Calculated properties

compound & space group & functional & shortest interatomic distance involving Ta [Å] \\
\hline
ScTaO$_4$ & C2/c, no. 15 & PBEsol & 1.880 \\
Ta$_2$S$_5$ & C2/m, no. 12 & r²SCAN & 2.260 \\